DFT results

DFT-r2SCAN gives the 24 In atoms in reduced-density amorphous InGaZnO₄ (ρ = 5.24 g cm⁻³) (quenched, defect-free, sample ID 5) (remark: not checked against measurements; a learned potential made the glass) a standard deviation over atoms of the initial-state In 1s shift of 0.29 eV, a lowest initial-state In 1s binding-energy shift (relative to their mean) of -0.66 eV and a highest initial-state In 1s binding-energy shift (relative to their mean) of 0.53 eV.